DFT results

Crystal  Symmetry  System  Theory  Remark  Result
Mg3CuAl3Ge2  P31m  -  r2SCAN meta-GGA  -  lattice constant a 6.671 Å; lattice constant c 4.023 Å
intermetallic LaY₂Cu(1 1 0) slab  P4/mmm, tetragonal  4.9 Å thick film  GGA-PBEsol  -  work function 3.12 eV
Mg₂ZnV₂O₈ (magnesium zinc vanadium oxide)  C2/m, monoclinic  -  GGA-PBEsol  -  hole mass (harmonic mean over directions) 1.558 m_e; shear modulus (Hill average) 58.85 GPa; Young's modulus (Hill average) 152.2 GPa; highest zone-centre vibration of the computed cell 855.7 cm⁻¹; energy of mixing from Mg3V2O8 and Zn3V2O8 in the R-3m structure -2.232 meV/atom; Poisson's ratio (Hill average) 0.293
Mg₆Si₂N  Fm3̄m, cubic  substitutional tin impurity at the magnesium site, site fraction 1/48  r2SCAN+rVV10  -  density of states within about 0.4 eV of the Fermi level 0.301 states/eV per atom
ZrSnPtSe₅S  Cm, monoclinic  -  GGA-PBEsol  doubtful: it includes the strain energy of another functional's geometry  energy of mixing from ZrSnPtS6 and ZrSnPtSe6 in the Cm structure -0.144 meV/atom
Cs₂NiBr₅ (cesium nickel bromide)  I4mm, tetragonal  (1 0 0) surface plane, 11.3 Å thick film  HISS  doubtful: it includes the strain energy of another functional's geometry  surface energy 0.10 J/m²
TlMnAsI6  P312  neutral Mn interstitial, 27-atom cell  r2SCAN meta-GGA  -  net spin moment of the cell 20 μB; largest spin moment on one atom 4.613 μB
CdZnS2  -  (110) film, about 10 Å thick ({21-30} on the underlying hexagonal axes), with Se for the outermost S  GGA-PBEsol  -  ionization energy 5.72 eV
Ag₅SnSe₆ (silver tin selenide)  C2/m, monoclinic  (0 1 0) surface plane, 11.6 Å thick film  r2SCAN meta-GGA  -  surface energy 0.47 J/m²
Ba₂F₅ (barium fluoride)  Ibam, orthorhombic  -  vdW-DF2  -  density of states within about 0.4 eV of the Fermi level 1.052 states/eV per atom
Sn₂Si₅C  Pm, monoclinic  neutral tin-on-silicon antisite (site 4 of 5), 32-atom host supercell  r2SCAN meta-GGA  -  mean outward shift of the defect site's first shell of neighbours 0.310 Å; largest shift of a host atom 0.485 Å
Ru2BC3  Fmm2  -  DFT-LDA  -  density of states within about 0.4 eV of the Fermi level 0.550 states/eV per atom
GaNbO₄ (gallium niobate)  C2/m, monoclinic  substitutional zinc impurity at the gallium site, with 25% zinc  GGA-PBEsol  -  calculated widest gap near the Fermi level 3.240 eV; calculated gap between filled and empty levels 0.035 eV
Zr3NbAl2C2  P3m1  neutral Zr-on-Nb antisite, 32-atom cell  r2SCAN+SOC  -  density of states within about 0.4 eV of the Fermi level 0.356 states/eV per atom
Be₂Zn₂STe₃  P4̄m2, tetragonal  substitutional copper impurity at the beryllium site, site fraction 1/8  BEEF-vdW  -  substitution energy 0.77 eV
hexagonal uranium sesquinitride(0001) slab  -  5.7 Å thick film  r2SCAN meta-GGA  -  calculated band gap 0.00 eV